SiH<sub>3</sub>OC(CH<sub>3</sub>)(CHC(CH<sub>3</sub>)(O)) adsorbed on the Mo (321) facet was studied in detailed balance with unit sticking on r²SCAN+rVV10//rev-vdW-DF2 (remark: the same calculation in rev-vdW-DF2 missed its lab check on binding energies; a lower, chelated state may have been missed; some starts fell apart, so it may be short-lived), where its lg(k<sub>des</sub>/s⁻¹) at T = 200 °C equals -31.3, its lg(k<sub>des</sub>/s⁻¹) at T = 300 °C equals -22.3 and its lg(k<sub>des</sub>/s⁻¹) at T = 400 °C equals -16.0.